Task: estimate the LDA result for CuCo2Al3 in I4/mmm.
Answer: mean density of states in a window of roughly ±0.4 eV centred on E_F 0.511 states/eV per atom

Q: What does PET-OMAD-S (machine-learned potential) give for rhombohedral Al2In2ScAs5 in R3m, No. 160?
A: The average volume per atom is 25.9 Å³/atom.

Q: What does vdW-DF-C09 give for monoclinic ordered LaTa0.5Nb0.5O4 in C2, No. 5 (remark: doubtful: it includes the strain energy of another functional's geometry)?
A: The E_f is -3.55 eV/atom.

Task: estimate the MACE-MPA-0 (machine-learned potential) result for AuCu3-type Ga3Lu.
Answer: ω_max(Γ) of the simulation cell 172.7 cm^-1

Task: estimate the PET-OMat-S (machine-learned potential) result for tetragonal MnMg4STe4 in I-4, No. 82 (remark: without LO-TO splitting).
Answer: highest-frequency Γ mode without LO–TO splitting 299 cm^-1

Task: estimate the PET-OMat-S (machine-learned potential) result for monoclinic Cu7Ni3 in C2/m, No. 12 (+2% biaxial strain parallel to (010)).
Answer: energy difference ΔE with respect to the unstrained lattice 3.656 meV/atom and mean in-plane stress σ_∥ (positive = tensile) 2.416 GPa

Task: estimate the HISS result for Xe in Fm-3m (at 4 GPa).
Answer: computed VBM–CBM gap 7.91 eV
As measured, Xe (solid) at ambient pressure has a band gap of 9.3 eV (direct).

Q: What does r2SCAN+SOC give for cubic IrBa2O6 in Fm-3m, No. 225 (+1.5% biaxial strain parallel to (110))?
A: The mean density of states in a window of roughly ±0.2 eV centred on E_F is 0.623 states/eV per atom, the energy difference ΔE with respect to the unstrained lattice is 2.120 meV/atom and the mean in-plane stress σ_∥ (positive = tensile) is 1.468 GPa.